Simulation summary

Ba6MgIn2 (C2/m)
functional: r2SCAN
site moments (Mg): 0.06 μB
site moments (In): -0.06 μB

KCuNpS3 (Cmcm)
functional: r2SCAN
site moments (Cu): -0.06 μB
site moments (Np): 2.98 μB

LiPd6Pt (Fm-3m)
functional: r2SCAN
site moments (Pd): 0.18 μB
site moments (Pt): 0.12 μB

Co5PdPt6 (Cmmm)
functional: r2SCAN
site moments (Pd): 0.32 μB

MgNiAu2O6 (C2/c)
functional: r²SCAN+U
site moments (Ni): 1.42 μB
site moments (Au): -0.12 μB

ZnInMoF6 (P312)
functional: r²SCAN+U
site moments (Mo): 1.77 μB

CeS2 (Pnma)
functional: r2SCAN
site moments (Ce): 0.98 μB

EuZrF7 (P2_1)
functional: r2SCAN
site moments (Eu): 5.86 μB

RbTl2MnCl6 (P21/c)
functional: r²SCAN+U+rVV10
site moments (Mn): 3.83 μB

Ag6SeF12 (R-3)
functional: r2SCAN
site moments (Ag): 0.21 μB

KRaGdWO6 (F-43m)
functional: r2SCAN
site moments (Gd): 6.85 μB

CsNaPaBr6 (P-31c)
functional: r²SCAN+rVV10
site moments (Pa): 0.97 μB

SrNiPuS3 (Cmcm)
functional: r2SCAN
site moments (Ni): -0.69 μB
site moments (Pu): 4.46 μB

Rb4CeU3Te8 (R-3m)
functional: r²SCAN+rVV10
site moments (Ce): 1.09 μB
site moments (U): 2.80 μB

Fe3Ge (I4/mmm)
functional: r2SCAN
site moments (Ge): -0.08 μB

Sr2Cu3O4Cl2 (I4/mmm)
functional: r2SCAN
site moments (O): 0.09 μB

Sc2Zr (C2/m)
functional: r2SCAN
site moments (Zr): -0.05 μB

CoRh2F11 (Iba2)
functional: r²SCAN+U+rVV10
site moments (Co): 2.72 μB
site moments (Rh): 0.73 μB

LiSrAmTeO6 (Pc)
functional: r2SCAN
site moments (Am): 5.48 μB

ThPuO4 (R-3m)
functional: r²SCAN+U
site moments (Pu): 3.68 μB

MgTaF6 (P-1)
functional: r2SCAN
site moments (Ta): 0.40 μB

MnCo2Zn (Imm2)
functional: r2SCAN
site moments (Mn): 3.52 μB
site moments (Zn): -0.06 μB

Ni3PdPt3 (R-3)
functional: r2SCAN
site moments (Ni): 1.01 μB
site moments (Pd): 0.28 μB
site moments (Pt): 0.35 μB

Ba3PtO5 (P4/mbm)
functional: r2SCAN
site moments (Pt): 0.61 μB

Tl3Ce2YS6 (C2/m)
functional: r²SCAN+rVV10
site moments (Ce): 0.99 μB

CsLiOsCl6 (P312)
functional: r²SCAN+rVV10
site moments (Os): 1.20 μB
site moments (Cl): 0.05 μB

Sr2PaVS6 (P2_1/c)
functional: r2SCAN
site moments (Pa): 0.08 μB
site moments (V): 1.70 μB

NbNi9Al2 (P4/mmm)
functional: r2SCAN
site moments (Nb): -0.03 μB

PdPt4Ag (P4/mmm)
functional: r2SCAN
site moments (Pd): 0.20 μB

Y6In2C (Fm-3m)
functional: r2SCAN
site moments (Y): 0.06 μB
site moments (C): -0.06 μB

RbLi4Cu3F12 (Im-3)
functional: r2SCAN
site moments (Cu): 0.52 μB
site moments (F): 0.04 μB

Tl3Cr2USe6 (C2/m)
functional: r²SCAN+rVV10
site moments (Cr): 3.20 μB
site moments (U): 2.19 μB